First-principles data

Formula  System  Functional  Largest slab-atom displacement at the moment the ejected SiCl comes clear [Å]
low-cristobalite SiO$_2$(101) with 4.9 single silanol groups per nm², then 0.6 HCl per nm² added  recoil ejection of SiCl from the surface, 41.5 eV center-of-mass recoil of SiCl along the outward normal, with its Si atom 3.51 Å below the highest atom and 3 Si-O bonds to the substrate, cell area 1.63 nm², T = 0 K, one trajectory  r2SCAN molecular dynamics  1.57